First-principles data

* ScTiMn$_4$ in F$\bar{4}$3m: MS1 (remark: doubtful) calculated energy band gap 0.00 eV
* RhBr$_3$ in C2/m, external pressure of 1 GPa: PET-MAD-S 1.6+D3(BJ) (machine-learned potential) cell volume per atom 25.0 A^3/atom
* Mg$_3$BeO$_4$ in Cm: MS0 cell volume per atom 10.5 A^3/atom
* ordered Ge$_{0.2}$Si$_{0.8}$C in I$\bar{4}$: HSEsol calculated energy band gap 2.26 eV
* tetragonal PbTiO$_3$ in P4mm, biaxially strained by +3% in the (110) plane: PBEsol on HSE06 bands with spin–orbit coupling p-type carrier mobility at 300 K (orientational average) 49.02 cm²/(V s), average μ$_h$ in the strain plane at 300 K 42.38 cm²/(V s), hole mobility μ$_⊥$ at 300 K (perpendicular to the strain plane) 62.32 cm²/(V s)
* Mg$_2$GaPN$_4$ in Pmn2$_1$, biaxially strained by +0.8% in the (001) plane: r2SCAN static k value 8.9
* Cs$_2$SeI$_4$ in I4/mmm, biaxially strained by +2.4% in the (001) plane: HSE06 (remark: without LO-TO splitting) highest optical phonon frequency at Γ 136 1/cm
* Ta$_2$Nb$_2$Pt in Cm, +1.2% axial strain in the [010] direction: r2SCAN DOS within ~0.2 eV of E$_F$ 0.759 states/eV per atom, E$_{strained}$ − E$_{unstrained}$ 1.325 meV atom⁻¹, axial stress under uniaxial loading (tensile positive) 1.991 GPa
* ordered Sn$_{0.25}$Si$_{0.25}$Ge$_{0.5}$ in P$\bar{4}$m2, external pressure of 2 GPa: PBEsol cell volume per atom 23.9 A^3/atom
* LiIrO$_2$ in P$\bar{3}$m1: RPA@r2SCAN formation energy from the elements -1.11 eV atom⁻¹
* Mg$_2$Sc$_2$Ni in I4/mmm: PBEsol+DMFT largest long-lived d-shell local moment in the paramagnetic state 0.055 μ_B, largest instantaneous d-shell magnetic moment 1.015 μ_B, quasiparticle mass renormalisation 1.079
* AgHg$_2$GaO$_4$ in I$\bar{4}$2m: r2SCAN formation energy from the elements -0.77 eV atom⁻¹